According to r2SCAN, Pd2 Ti1 [I4/mmm, No. 139] (-1.5% axial strain in the [100] direction) has a mean atomic volume of 15.3 Å3/atom.
At the vdW-DF3-opt2 level, Ag3 Pd5 [Imm2, No. 44] shows a density of states N(E) averaged over approximately EF ± 0.2 eV of 0.911 states/eV per atom.
At the rev-vdW-DF2 level, HfSn2SSe5 [P3m1] (+1.5% uniaxial strain along [1-100], other dimensions held) shows an electron effective mass m* of 0.41 m0.
According to PBEsol, Co4 Cu1 Ta1 [F-43m, No. 216] has an elastic constant C44 of 109.3 GPa, a largest single-site spin moment (m_max) of 0.743 μB, a magnetocrystalline anisotropy energy (positive for an easy axis) of 0.000 meV/atom, a volumetric magnetocrystalline anisotropy Kmc (positive for easy axis, negative for easy plane) of 0.000 MJ/m³, an orbital magnetic moment of the most magnetic element of 0.055 μB and a ν (Hill average) of 0.316.
At the PBEsol level, Ca2 O5 Ti2 [P4/mmm, No. 123] (in the Sr2Ti2O5 lattice) shows an elastic constant C33 of 130.8 GPa, an elastic constant C44 of 40.04 GPa, a ν (Hill average) of 0.298, a longitudinal sound velocity vl (polycrystalline) of 6.992 km s⁻¹, a polycrystalline transverse sound velocity of 3.753 km s⁻¹ and a Debye temperature from elastic wave velocities of 533.7 K.
At the LDA level, C2H16B9N [P2_1, No. 4] (remark: doubtful) shows an electron effective mass m* of 2.02 m0.
At the PET-OMAD-S (machine-learned potential) level, Mg4ZnSeTe4 [I-4m2] shows a lowest optical-branch frequency at the BZ center (negative for an imaginary mode) of 33.31 cm⁻¹.
According to MACE-MPA-0 (machine-learned potential), C4 Ge5 Si7 [Pm, No. 6] has a GH of 49.27 GPa, a polycrystalline Young's modulus (Hill) of 130.0 GPa, a ν (Hill average) of 0.319, a calculated Vickers hardness (empirical relation) of 7.440 GPa, a longitudinal sound velocity vl (polycrystalline) of 6.779 km s⁻¹ and a polycrystalline transverse sound velocity of 3.496 km s⁻¹.
At the MVS level, Al4 Rh2 Ru1 [R3m, No. 160] ((0001) in-plane biaxial strain of +2%) (remark: doubtful: the average over energy may be far from the value at the Fermi level itself, and can even change the other way) shows a density of states N(E) averaged over approximately EF ± 0.2 eV of 0.659 states/eV per atom.
According to PET-OMat-S (machine-learned potential), Cl5 Cs2 Tl1 [I4mm, No. 107] (+1.5% axial strain in the [110] direction) has a strain-induced change in total energy of 0.099 meV/atom and a σ (uniaxial, tension positive) of 0.048 GPa.
At the LDA level, Cu5 Ni3 [P4mm, No. 99] (+2% axial strain in the [110] direction) shows a density of states N(E) averaged over approximately EF ± 0.2 eV of 0.944 states/eV per atom.
According to HSE06, antiperovskite Sr3SnO [Pm-3m] (-2% biaxial strain in the (001) plane) has a computed bandgap of 0.00 eV.